h-BN (P63/mmc), Mg on B's site, at the measured lattice, charge 0, spin 1/2, about C1 symmetry, nucleus: B with 3 N at 1.39 to 1.47 Å, 3.02 Å from the atom with the most spin by HSE06 hybrid DFT => CQ(¹¹B) 3.76 MHz, EFG asymmetry parameter η 0.27, Voronoi spin population of the atom -0.001 electrons, integrated s spin density inside the atomic PAW sphere -0.001 electrons, site-projected net spin of p character (PAW sphere) -0.002 electrons